| Crystal | Case | Theory | Remark | VBM depth below vacuum [eV] |
|---|---|---|---|---|
| 2H-WSSe | two-dimensional crystal, 1 layer | DFT-PBE | doubtful | 5.80 |